Computed values

At the DFT (r2SCAN) level, an α-UB₂C(001) slab (slab thickness = 8.1 Å) shows a mean density of states in a window of roughly ±0.2 eV centred on EF of 0.958 states/eV per atom.
According to r2SCAN+SOC, a Ca₄Au₅In(110) slab (#123) (slab thickness = 7.6 Å) has a mean density of states in a window of roughly ±0.2 eV centred on EF of 0.533 states/eV per atom.
At the DFT (LDA) level, the (100) surface of CaCo2B2N (I4/mmm) (3.4 Å film) shows a mean density of states in a window of roughly ±0.2 eV centred on EF of 0.871 states/eV per atom, an electron spin polarization in an energy window around EF of -51.38 % and a maximum local spin moment of 0.959 Bohr magnetons.
According to MS-PBEl, a RuPt₂Al₄(0001) slab (#166) (slab thickness = 13.7 Å) has a mean density of states in a window of roughly ±0.2 eV centred on EF of 0.375 states/eV per atom.
At the PBEsol+D3(BJ) level, an AuSnBi₂(100) slab (#59) (slab thickness = 3.9 Å) (remark: doubtful) shows a mean density of states in a window of roughly ±0.2 eV centred on EF of 0.538 states/eV per atom.
According to DFT (r2SCAN), a Zr₈Cu(001) slab (#139) (slab thickness = 4.2 Å) has a mean density of states in a window of roughly ±0.2 eV centred on EF of 0.991 states/eV per atom.
According to HISS, the (110) surface of Sc5ZrAu4 (P4/mmm) (4.7 Å film) has a mean density of states in a window of roughly ±0.2 eV centred on EF of 0.695 states/eV per atom.
At the r2SCAN+SOC level, a SrScAs(100) slab (#139) (slab thickness = 8.7 Å) shows a mean density of states in a window of roughly ±0.2 eV centred on EF of 0.973 states/eV per atom.
At the DFT (r2SCAN) level, the (110) surface of MgSc2Co (P4/mmm) (6.6 Å film) (remark: doubtful) shows a mean density of states in a window of roughly ±0.2 eV centred on EF of 0.667 states/eV per atom.
At the DFT (PBEsol) level, FePdAl₂ (#123) shows a mean density of states in a window of roughly ±0.2 eV centred on EF of 0.292 states/eV per atom and a Fermi velocity averaged over the Fermi surface of 4.757 10⁵ m/s.
At the DFT (r2SCAN) level, the (11-20) surface of MgScIr2Ga2 (P-3m1) (4.3 Å film) (remark: doubtful) shows a mean density of states in a window of roughly ±0.2 eV centred on EF of 0.480 states/eV per atom.
At the DFT (LDA) level, Ta2NbC3 (P-3m1) shows a mean density of states in a window of roughly ±0.2 eV centred on EF of 0.328 states/eV per atom.
At the hybrid DFT (HSE06) level, a Mg₆Pd₂Cu(112̄0) slab (#164) (slab thickness = 9.1 Å) (remark: doubtful) shows a mean density of states in a window of roughly ±0.2 eV centred on EF of 0.324 states/eV per atom.
According to r2SCAN+SOC, Y2Cu2GeSn (P3m1) has a mean density of states in a window of roughly ±0.2 eV centred on EF of 0.144 states/eV per atom.
According to vdW-DF3-opt1, In₃Se (#166) has a mean density of states in a window of roughly ±0.2 eV centred on EF of 0.377 states/eV per atom and a Fermi velocity averaged over the Fermi surface of 9.223 10⁵ m/s.
According to hybrid DFT (HSE06), an Ag₂Al(001) slab (#15) (slab thickness = 6.9 Å) (remark: doubtful) has a mean density of states in a window of roughly ±0.2 eV centred on EF of 0.442 states/eV per atom.
At the DFT (r2SCAN) level, an Au₂ZnAl₂(010) slab (#59) (slab thickness = 10.8 Å) (remark: doubtful) shows a mean density of states in a window of roughly ±0.2 eV centred on EF of 0.249 states/eV per atom.
According to DFT (r2SCAN), Zr2Ag3 (I4/mmm) has a mean density of states in a window of roughly ±0.2 eV centred on EF of 0.438 states/eV per atom.
According to mBEEF, the (10-10) surface of Hf2AlB6 (P6/mmm) (13.9 Å film) has a mean density of states in a window of roughly ±0.2 eV centred on EF of 0.282 states/eV per atom.
At the BEEF-vdW level, an YRu₂Ge₂(100) slab (#139) (slab thickness = 6.3 Å) shows a mean density of states in a window of roughly ±0.2 eV centred on EF of 0.736 states/eV per atom.
At the DFT (r2SCAN) level, Rb₃O₄F (#139) shows a mean density of states in a window of roughly ±0.2 eV centred on EF of 1.441 states/eV per atom.
According to HISS, an YTi₂Ga₂(100) slab (#139) (slab thickness = 8.0 Å) has a mean density of states in a window of roughly ±0.2 eV centred on EF of 0.387 states/eV per atom, an electron spin polarization in an energy window around EF of -34.02 % and a maximum local spin moment of 1.584 Bohr magnetons.
At the WC level, a VGe₂(100) slab (#139) (slab thickness = 4.9 Å) shows a mean density of states in a window of roughly ±0.2 eV centred on EF of 0.790 states/eV per atom.
According to hybrid DFT (HSE06), a (11-20) film of Fe3CoNi (about 7 Å thick, with Ru for the outermost Fe) has a mean density of states in a window of roughly ±0.2 eV centred on EF of 0.358 states/eV per atom, an electron spin polarization in an energy window around EF of -22.39 % and a maximum local spin moment of 3.223 Bohr magnetons.
At the DFT (PBEsol) level, Ti2W (P21/m) shows a mean density of states in a window of roughly ±0.2 eV centred on EF of 1.389 states/eV per atom.
According to r2SCAN+rVV10, the (100) surface of TaNiP (Pnma) (9.1 Å film) has a mean density of states in a window of roughly ±0.2 eV centred on EF of 0.548 states/eV per atom.
At the DFT (r2SCAN) level, a MgLaZnIn₂(100) slab (#119) (slab thickness = 6.7 Å) shows a mean density of states in a window of roughly ±0.2 eV centred on EF of 0.623 states/eV per atom.
According to DFT (r2SCAN), a Co₂Pt₂Ni₃(112̄0) slab (#160) (slab thickness = 3.9 Å) has a mean density of states in a window of roughly ±0.2 eV centred on EF of 0.903 states/eV per atom, an electron spin polarization in an energy window around EF of -59.76 % and a maximum local spin moment of 2.203 Bohr magnetons.
According to HSEsol, LaAu4AgGa2 (R-3m) has a mean density of states in a window of roughly ±0.2 eV centred on EF of 0.296 states/eV per atom.
According to HISS, a V₅Al₃(100) slab (#139) (slab thickness = 7.3 Å) has a mean density of states in a window of roughly ±0.2 eV centred on EF of 0.548 states/eV per atom.
At the DFT (r2SCAN) level, the (110) surface of MgYPd2 (P4/mmm) (7.1 Å film) shows a mean density of states in a window of roughly ±0.2 eV centred on EF of 0.499 states/eV per atom.
At the rev-vdW-DF2 level, an Au₂Ga₂Sn(0001) slab (#194) (slab thickness = 12.8 Å) (remark: doubtful) shows a mean density of states in a window of roughly ±0.2 eV centred on EF of 0.436 states/eV per atom.